Computed values

hexagonal Co5Ir in P-62m
functional: PBEsol+DMFT
largest persistent d-electron local moment in the paramagnet: 0.719 Bohr magnetons
highest instantaneous on-site magnetic moment of the d electrons: 1.628 Bohr magnetons